DFT results

## the reaction (CH3)3CNH2* → CH3C(CH2)(CH3)NH2* + H* on Ru(0001) precovered with 4.9 C2H5 per nm², 1.02 nm² cell
harmonic transition-state theory on r2SCAN+rVV10//rev-vdW-DF2 results
remark: the same calculation in rev-vdW-DF2 missed its lab check on clean surfaces' barriers; the layer rearranges into a higher form than its reference, and a lower one may exist; the layer has a lower arrangement that the search missed; the search may have missed a lower arrangement of the layer; may be too fast, as any rise to the separated fragments isn't counted
log10 k_fwd (s⁻¹) at 200 °C: 6.1
log10 k_fwd (s⁻¹) at 300 °C: 7.2
log10 k_fwd (s⁻¹) at 400 °C: 7.9

## reaction SiH3N(CH3)2* → N(CH3)2* + SiH3* on Ru/Si-terminated CsCl-type RuSi(110) precovered with 12.3 O per nm², in-plane cell area 0.97 nm²
harmonic transition-state theory on rev-vdW-DF2 results
remark: this method missed its lab check on clean surfaces' barriers; the surface itself rearranges; the layer rearranges into a lower form than its reference; an adsorbed state may be short-lived; it may split as it lands; counts from the reactant's rearranged layer; the top may be too high, as its layer is in a higher form than the reactant's; the search may have missed a lower arrangement of the layer; may include a further rebuilding of the surface; may be too fast, as any rise to the separated fragments isn't counted
log10 k_fwd (s⁻¹) at 200 °C: -11.7
log10 k_fwd (s⁻¹) at 300 °C: -8.0
log10 k_fwd (s⁻¹) at 400 °C: -5.4

## the reaction cyclo[CH(O)CHCHCHCHCH]* + O* → cyclo[CCHCHCH(O)CHCH]* + OH* on Ir(100)
harmonic transition-state theory on r2SCAN+rVV10//rev-vdW-DF2 results
remark: the same calculation in rev-vdW-DF2 missed its lab check on barriers; the barrier may be too low, as DFT didn't follow the whole path; a lower minimum lies just before the saddle
common logarithm of the rate constant of the forward reaction in s⁻¹ per site, at 200 °C and unit coverages: -0.1
common logarithm of the rate constant of the forward reaction in s⁻¹ per site, at 300 °C and unit coverages: 2.2
common logarithm of the rate constant of the forward reaction in s⁻¹ per site, at 400 °C and unit coverages: 3.7

## the reaction CH3CH2I* → CH3CHI* + H* on Mo(110) precovered with 10.7 O per nm², 1.12 nm² cell
harmonic transition-state theory on RPBE//rev-vdW-DF2 results
remark: the layer has a lower arrangement that the search missed; the layer rearranges into a higher form than its reference, and a lower one may exist; further bonds break past the saddle
log10 k_fwd (s⁻¹) at 200 °C: -3.0
log10 k_fwd (s⁻¹) at 300 °C: -0.3
log10 k_fwd (s⁻¹) at 400 °C: 1.6

## reaction Si2H6* → 2 SiH3* on Si-terminated CoSi2(111) precovered with 6.3 CH2CHCH2 per nm², in-plane cell area 1.12 nm²
harmonic transition-state theory on rev-vdW-DF2 results
remark: this method missed its lab check on clean surfaces' barriers; the surface itself rearranges; the search may have missed a lower arrangement of the layer; no saddle, and the path may rise further
log10 k_fwd (s⁻¹) at 200 °C: -15.8
log10 k_fwd (s⁻¹) at 300 °C: -10.6
log10 k_fwd (s⁻¹) at 400 °C: -6.8
log10 γ (reaction probability per gas-phase collision with the surface, no blocking by the layer, 300 °C): -22.4

## CH3OH(ads) → CH3O(ads) + H(ads) on acetylacetonate-covered Rh(111) (1.9 ligands/nm²), 1.57 nm² cell, acac: acetylacetonate
harmonic transition-state theory on r2SCAN+rVV10//rev-vdW-DF2 results
remark: the same calculation in rev-vdW-DF2 missed its lab check on clean surfaces' barriers; the barrier may be too high, as the path starts above the reactants' lowest state; the slab's lower magnetic state isn't used
log10 k_fwd (s⁻¹) at 200 °C: 3.5
log10 k_fwd (s⁻¹) at 300 °C: 5.3
log10 k_fwd (s⁻¹) at 400 °C: 6.5
base-10 logarithm of the per-site reverse rate constant in s⁻¹ at 300 °C and unit coverages: 5.0

## reaction Ru(C6H6)(chd)* → Ru(C6H6)* + chd* on Al-terminated RuAl(100) precovered with 16.1 H per nm², 1.61 nm² cell, chd: 1,3-cyclohexadiene
harmonic transition-state theory on r2SCAN+rVV10//rev-vdW-DF2 results
remark: the same calculation in rev-vdW-DF2 missed its lab check on clean surfaces' barriers; only an estimate, as no saddle converged; may be too fast, as any rise to the separated fragments isn't counted
log10 k_fwd (s⁻¹) at 200 °C: -24.2
log10 k_fwd (s⁻¹) at 300 °C: -17.8
log10 k_fwd (s⁻¹) at 400 °C: -13.3
log10 γ (reaction probability per gas-phase collision with the surface, no blocking by the layer, 300 °C): -19.2

## reaction Al(C2H5)2(acac)* → Al(C2H5)(acac)* + C2H5* on Al/Cu-terminated θ-CuAl2(101), acac: acetylacetonate
harmonic transition-state theory on RPBE//rev-vdW-DF2 results
remark: the saddle has no imaginary mode on a rigid slab; the surface itself rearranges; the barrier may be too low, as DFT didn't follow the whole path; the barrier may be far too high, as the path may not begin at the reactant's lowest pose; the reactant is unbound in this method, so this means little
log10 k_fwd (s⁻¹) at 200 °C: 0.6
log10 k_fwd (s⁻¹) at 300 °C: 2.6
log10 k_fwd (s⁻¹) at 400 °C: 4.0